crystal, symmetry, case, method, result
K3BiAs6Se12, P-3, +1% [1-100] uniaxial strain, DFT-HSE06, calculated smallest direct gap 2.127 eV
Ba3SrTi4O10, I4/mmm, -, HISS, calculated band gap 0.0 eV